DFT results

Formula; Case; Functional; Remark; Result
(101) surface of α-cristobalite SiO2 with a single-silanol density of 4.9 nm⁻²; "Si atom (in C5H13OSi; bonded to O and 2 C, and to O of the surface) of the adsorbed product of the step O-SiMe2(NMe2)* + iPrOH → O-SiMe2(OiPr)* + HNMe2 (earlier: SiMe2(NMe2)2 binds at O-H and loses NMe2 as HNMe2), adsorbed at an areal density of 0.61/nm²"; r²SCAN+rVV10; the product may have lower forms; "Si–O bond length 1.68 Å; Si–C bond length 1.85 Å; d(Si–O_surf) 1.62 Å; vertical distance above the highest heavy atom of the adsorbate-free surface 1.6 Å"
Si(100)-(2×1) with one OH and one H coadsorbed on each dimer in a non-alternating arrangement along the row; "surface Si atom (bonded to O and 2 Si, and to O of the adsorbate; 1.4 Å below the adsorbate-free surface's top heavy atom) beside reacted benzaldehyde (inserted into a surface Si-Si bond), adsorbed at an areal density of 0.85/nm²"; r²SCAN+rVV10; other products may be lower; "Si–O bond length 1.65 Å; length of the shortest silicon–silicon bond 2.34 Å; longest Si–Si bond 2.36 Å; interatomic distance of the Si-O bond (substrate to adsorbate) 1.64 Å"